{"formula": "NbSSe", "case": "sheet, +3% biaxial strain in its plane", "xc": "DFT-r2SCAN", "remark": "doubtful", "work function φ [eV]": 5.85}
{"formula": "HfTiSe2Te2", "case": "freestanding sheet", "xc": "DFT-r2SCAN", "work function φ [eV]": 5.05}
{"formula": "SnCdSeTe", "case": "freestanding sheet, at the lattice parameters of SnGeSeTe", "xc": "rev-vdW-DF2", "remark": "doubtful", "work function φ [eV]": 4.81}
{"formula": "FeTaSe4", "case": "freestanding sheet, uniaxial Δa/a_0 = +3.6%, with a the shortest lattice vector", "xc": "DFT-PBEsol", "work function φ [eV]": 4.89}
{"formula": "HfGe3Se6S2", "case": "freestanding sheet", "xc": "DFT-r2SCAN", "work function φ [eV]": 5.93}
{"formula": "tantalum disulfide", "case": "freestanding sheet", "xc": "DFT-PBE", "work function φ [eV]": 5.13}
{"formula": "SnGeTe4", "case": "freestanding sheet", "xc": "DFT-PBEsol", "work function φ [eV]": 4.99}
{"formula": "gallium arsenide", "case": "freestanding sheet", "xc": "DFT-PBE", "remark": "doubtful", "work function φ [eV]": 5.21}
{"formula": "NbWS4", "case": "sheet, +4% biaxial strain in its plane", "xc": "DFT-PBEsol", "work function φ [eV]": 6.02}
{"formula": "ZIS", "case": "freestanding sheet, ε = +3% along the shortest lattice translation, zero transverse strain", "xc": "TPSS", "remark": "doubtful", "work function φ [eV]": 6.47}
{"formula": "TiMoSe3Te", "case": "freestanding sheet, at the lattice parameters of WMoSe3Te", "xc": "optB88-vdW", "remark": "doubtful", "work function φ [eV]": 5.74}
{"formula": "WNbSSe3", "case": "freestanding sheet", "xc": "RPBE+SOC", "remark": "doubtful", "work function φ [eV]": 5.24}
{"formula": "HfZrSe2Te2", "case": "freestanding sheet", "xc": "WC", "remark": "doubtful", "work function φ [eV]": 4.94}
{"formula": "ZrSnSe4", "case": "freestanding sheet, -1.6% in-plane biaxial strain", "xc": "DFT-PBEsol", "work function φ [eV]": 5.59}
{"formula": "HfSnS2Se2", "case": "freestanding sheet, at the lattice parameters of TiSnS2Se2", "xc": "DFT-PBEsol", "work function φ [eV]": 5.79}
{"formula": "InSbTe3", "case": "freestanding sheet", "xc": "DFT-PBE", "work function φ [eV]": 5.02}
{"formula": "MoTaS4", "case": "sheet, on the lattice of MoReS4", "xc": "DFT (LDA)", "work function φ [eV]": 6.13}
{"formula": "NbW2S6", "case": "freestanding sheet, +1% in-plane biaxial strain", "xc": "DFT-PBEsol", "work function φ [eV]": 5.81}
{"formula": "Re2SSe3", "case": "sheet", "xc": "DFT (LDA)", "remark": "doubtful", "work function φ [eV]": 4.68}
{"formula": "tantalum diselenide", "case": "freestanding sheet, at the lattice parameters of MoSe2", "xc": "DFT-PBEsol", "work function φ [eV]": 5.27}
{"formula": "TiHfPTe2", "case": "freestanding sheet", "xc": "DFT-PBE", "work function φ [eV]": 4.93}
{"formula": "TiZrTaSe6", "case": "freestanding sheet, at the lattice parameters of HfZrTaSe6", "xc": "DFT (LDA)", "work function φ [eV]": 5.38}
{"formula": "MoVSe4", "case": "freestanding sheet", "xc": "DFT (LDA)", "remark": "doubtful", "work function φ [eV]": 5.69}
{"formula": "InSbSe3", "case": "freestanding sheet", "xc": "DFT-PBEsol", "work function φ [eV]": 5.42}